Simulation summary

* Rb₂NaMn₃F₁₂ in P1̄: r2SCAN+U elastic constant (C11) 54.6 GPa, elastic constant (C12) 17.8 GPa, elastic constant (C13) 21.4 GPa, elastic constant (C22) 76.4 GPa, elastic constant (C23) 23.7 GPa, elastic constant (C33) 65.4 GPa
* Y₂Ru₃Pt in R3̄m: r2SCAN meta-GGA electrons per atom (filled shells, Y 4d) 2.0, band centre from the Fermi level (filled shells, Y 4d) -2.58 eV, electrons per atom (filled shells, Ru 4d) 7.3, band centre from the Fermi level (filled shells, Ru 4d) -2.55 eV, electrons per atom (filled shells, Pt 5d) 8.9, band centre from the Fermi level (filled shells, Pt 5d) -3.92 eV
* RbRhUS₃ in Cmcm: r2SCAN meta-GGA mean Bader charge (Rb) 0.83 e, mean Bader charge (Rh) 0.05 e, mean Bader charge (U) 1.99 e, mean Bader charge (S) -0.96 e
* LaIr₂ in Fd3̄m: r2SCAN meta-GGA permittivity at 633 nm (ε1) -17, permittivity at 633 nm (ε2) 28
* Ag₃GeCl₂F₆ in C2/m: r2SCAN meta-GGA field gradient Vzz (Ge) -2.46 ×10²¹ V/m², field gradient's asymmetry (Ge) 0.58, quadrupole coupling size (Ge) 11.6 MHz, highest NQR line (Ge) 1.89 MHz, field gradient Vzz (Cl) 13.7 ×10²¹ V/m², field gradient's asymmetry (Cl) 0.29
* TlMnSbI6 in P312: r2SCAN+U+rVV10 nearest neighbours (Mn–I) 2.92 Å, nearest neighbours (Sb–I) 3.02 Å, nearest neighbours (Tl–I) 3.41 Å
* Th₂Te₃O₁₁ in P2₁/c: r2SCAN meta-GGA mean Bader charge (Th) 2.89 e, mean Bader charge (Te) 2.75 e, mean Bader charge (O) -1.28 e
* La2AuAl3 in Fmmm: r2SCAN meta-GGA states at the Fermi level per eV per atom of its element (La 5d) 1.13, states at the Fermi level per eV per atom of its element (La 4f) 0.073, states at the Fermi level per eV per atom of its element (Au 5d) 0.11, states at the Fermi level per eV per atom of its element (Al 3p) 0.48
* CoCrTeO₆ in P3̄1c: r2SCAN+U sizes of spin moments (with spin-orbit coupling, Co) 2.70 μB, sizes of spin moments (with spin-orbit coupling, Cr) 1.92 μB, net spin moment (with spin-orbit coupling) 1.00 μB per formula unit
* Cr₃B₄ in Immm: r2SCAN meta-GGA interband ε2 (3 eV) 13, interband ε2 (5 eV) 11
* Mg₃AgAu₄ in P4/mmm: r2SCAN meta-GGA shear modulus 23.2 GPa, Young's modulus 64.7 GPa, Poisson ratio 0.39, density 11.5 g/cm³, hydrostatic bulk modulus 99.4 GPa, universal anisotropy index 12
* ZrCuIn in F-43m: r2SCAN meta-GGA electrons per atom (filled shells, Zr 4d) 3.1, band centre from the Fermi level (filled shells, Zr 4d) -1.80 eV, electrons per atom (filled shells, Cu 3d) 9.6, band centre from the Fermi level (filled shells, Cu 3d) -3.59 eV, electrons per atom (filled shells, In 5s) 1.2, band centre from the Fermi level (filled shells, In 5s) -5.78 eV
* Ba3YbRuIrO9 in P63mc: r2SCAN meta-GGA mean Bader basin volume (Ba) 22.5 Å³, mean Bader basin volume (Yb) 11.6 Å³, mean Bader basin volume (Ru) 9.7 Å³, mean Bader basin volume (Ir) 11.4 Å³, mean Bader basin volume (O) 12.8 Å³
* Mg₃Rh₄As in I4/mmm: r2SCAN meta-GGA shear modulus 79.6 GPa, Young's modulus 203 GPa, Poisson ratio 0.28, density 8.14 g/cm³, hydrostatic bulk modulus 151 GPa, universal anisotropy index 0.02
* Na₂Cr₂TiS₆ in C2/m: r2SCAN meta-GGA electron density of states mass 9.5 m_e, effective density of conduction states at 300 K 7.3e+20 per cm³, distance to the next conduction band of its spin 0.00 eV, hole mass 1.1 m_e, hole density of states mass 2.4 m_e, effective density of valence states at 300 K 9.4e+19 per cm³
* HgCd₄S₅ in R3m: r2SCAN+rVV10 mean Bader charge (Hg) 0.59 e, mean Bader charge (Cd) 0.93 e, mean Bader charge (S) -0.86 e